BaZnGe, (11-20) film, about 9 Å thick, with Ca for the outermost Ba; DFT-r2SCAN; ionization energy 4.0 eV
Hf3S3Se2Te (P3m1), Cl substituting for Te, 1 in 4; rMS-RPBEl (remark: doubtful: it includes the strain energy of another functional's geometry); substitution energy -0.8 eV
cubic MoNb (Fd-3m), (001) slab, 12.8 Å slab; optPBE-vdW; density of states within about 0.2 eV of the Fermi level 1.027 states/eV per atom
tetragonal AgAlCd<sub>2</sub>Se<sub>4</sub> (I-42m); HISS; calculated smallest direct gap 2.231 eV
WReSe₄ (Pmmn), nanosheet, 2-layer; rVV10; density of states within about 0.2 eV of the Fermi level 0.439 states/eV per atom
trigonal K<sub>3</sub>Nb<sub>2</sub>O<sub>9</sub>Zr (P-3m1), neutral N<sub>i</sub>, supercell size: 30 atoms; EV93 (remark: doubtful: the average over energy may be far from the value at the Fermi level itself, and can even change the other way); density of states within about 0.4 eV of the Fermi level 0.102 states/eV per atom
tetragonal P<sub>3</sub>Pd<sub>4</sub>Sr<sub>2</sub>Zn (P-4m2), Cd<sub>Pd</sub> (site 1 of 3), on 1 of 16 sublattice sites; DFT-PBEsol; substitution energy 0.9 eV
Co2HfSi2 (I4/mmm), Bi substituting for Hf, 1 in 5; DFT-HSE06 (remark: doubtful: it includes the strain energy of another functional's geometry); substitution energy 4.8 eV
monoclinic Hg<sub>2</sub>S<sub>4</sub>SeZn<sub>3</sub> (Cm); DFT-r2SCAN; volume 23 Å³ per atom
tetragonal HfNiSi<sub>2</sub>Ti (I-4m2), (100) slab, 3.8 Å slab; DFT-r2SCAN; ionization energy 3.4 eV
orthorhombic PdTa<sub>4</sub> (Fmmm), (010) slab, 6.7 Å slab; DFT-r2SCAN; mean distance to the nearest neighbour 2.776 Å; distance between the film's outermost nuclei 4.540 Å; shortest distance between two atoms 2.712 Å
Ti4NiAgAl6 (Imm2), neutral Ni-on-Al antisite (site 4 of 6), 24-atom cell; HISS; density of states within about 0.4 eV of the Fermi level 0.477 states/eV per atom
LaAl2Si2 (P-3m1), neutral Al-on-Si antisite, 45-atom cell, from the pure elements; DFT-PBEsol; formation energy 0.9 eV
ZrWS3Se (Pm); r²SCAN+rVV10; density of states within about 0.4 eV of the Fermi level 0.502 states/eV per atom
rhombohedral Co<sub>3</sub>PdPt (R3m), (11-20) slab, 5.3 Å slab; optPBE-vdW; magnetic moment 1.2 μB per atom
MnTa<sub>2</sub>W, (100)-oriented film, roughly 9 Å in thickness, corresponding to a {110} face of the cubic parent; v2-sregTM; density of states within about 0.2 eV of the Fermi level 0.805 states/eV per atom